When a (110) slab of Ru₄GeSi₃ (#123) (8.3 Å film) is calculated with DFT-r2SCAN, the work function is 4.87 eV.
When LaCoBC (#129) is calculated with DFT-HSE06 (remark: doubtful: the cells may be in different spin or electronic states, so their differences needn't come from the stated change), the density of states within about 0.2 eV of the Fermi level is 0.353 states/eV per atom, the spin polarisation near the Fermi level is -51.46 % and the largest spin moment on one atom is 1.543 μB.
We ran DFT-HSE06 on a (100) slab of lutetium hafnium oxide (Lu₄Hf₃O₁₂) (#2) (12.0 Å film) and found that its ionization potential is 6.58 eV.
When the (11-20) surface of LiBa2AgP2 (P-6m2) (8.9 Å film) is calculated with rev-vdW-DF2, the ionization potential is 3.33 eV.